{"formula": "Th3P4-type La3S4", "xc": "PBE+D3", "polycrystalline shear modulus G [GPa]": 35.8, "isotropic modulus of elasticity E [GPa]": 93.7, "Poisson's ratio of a randomly oriented polycrystal": 0.311, "second-order elastic constant C11 [GPa]": 132, "second-order elastic constant C12 [GPa]": 57.7, "second-order elastic constant C13 [GPa]": 57.7}